Calculated properties

At the HSE level, C24H24Cl2CuN8O10 (P-1, triclinic) shows a calculated band gap of 3.28 eV. According to r2SCAN+rVV10, C3H6AuIN2S (P2_1/c, monoclinic) has a calculated band gap of 2.94 eV. At the HSE level, Bi2CuSbS5 (Cmc2_1, orthorhombic) shows a calculated band gap of 1.24 eV. According to HSE, FrBa2Zn2F9 (R3m) has a calculated band gap of 7.17 eV. At the HSE level, C5H5O2N3 (P2_1/m, monoclinic) shows a calculated band gap of 5.23 eV. At the HSE level, HgSnBi2 (I-42d, tetragonal) shows a calculated band gap of 0.00 eV. At the HSE level, Ni3Cu2Ge2 (R-3m, rhombohedral) shows a calculated band gap of 0.00 eV. At the HSE level, TlIn2TiBr6 (P-1, triclinic) shows a calculated band gap of 2.11 eV. According to HSE, Rb3LiU2S6 (C2/m, monoclinic) has a calculated band gap of 2.38 eV. At the r²SCAN level, Sc5Ta (Amm2) shows a calculated band gap of 0.00 eV. According to r²SCAN, La2CrC2 (P4_2/mnm, tetragonal) has a calculated band gap of 0.00 eV. At the HSE level, Ba2NbOS3 (Immm, orthorhombic) shows a calculated band gap of 0.29 eV. According to HSE, CH6LiN5O5 (P2_1/c, monoclinic) has a calculated band gap of 4.71 eV. At the HSE level, RbRa2BiO5 (Immm, orthorhombic) shows a calculated band gap of 2.64 eV. According to r²SCAN, Ag2NiCr2Se6 (C2/m, monoclinic) has a calculated band gap of 0.00 eV. At the r²SCAN level, Li3Ho2BiSe6 (C2/m, monoclinic) (remark: 4f levels left out) shows a calculated band gap of 2.61 eV. According to HSE, Cs2Li2TiS4 (P4_2/mcm, tetragonal) has a calculated band gap of 3.39 eV. According to HSE, Ba2PdSi (Amm2, orthorhombic) has a calculated band gap of 0.00 eV. According to r²SCAN, La6ZrO12 (R-3, rhombohedral) has a calculated band gap of 0.00 eV. At the HSE level, PaUS4 (I4_1/amd, tetragonal) shows a calculated band gap of 1.21 eV. At the HSE level, SrMgBe2F8 (C2/m, monoclinic) shows a calculated band gap of 9.20 eV. According to HSE, NiSe4 (P2_1/c, monoclinic) has a calculated band gap of 0.00 eV. At the GW (G0W0 from r2SCAN) level, CdZnGe2P4 (I-4) shows a calculated band gap of 1.88 eV. At the HSE level, LiMn2O2(SO4)2 (P1, triclinic) shows a calculated band gap of 1.65 eV. At the HSE level, Tl6Se2S (C2/m) shows a calculated band gap of 0.72 eV. According to HSE, Ca3PbTe4 (Pmmm, orthorhombic) has a calculated band gap of 2.14 eV. At the r²SCAN level, Dy3Co2Ge4 (C2/m, monoclinic) (remark: 4f levels left out) shows a calculated band gap of 0.00 eV. At the r²SCAN level, Co5Ni6Pt (Cmmm) shows a calculated band gap of 0.00 eV. According to r2SCAN+rVV10, C9H3BCl4F2N2 (P-1, triclinic) has a calculated band gap of 1.50 eV. According to HSE, K2CeBr4F2 (C2/m, monoclinic) has a calculated band gap of 2.23 eV. According to HSE, RbKZrBr6 (P-31c, trigonal) has a calculated band gap of 4.06 eV. At the GW (G0W0 from r2SCAN) level, SrCaAs2 (P-62m, hexagonal) shows a calculated band gap of 1.04 eV.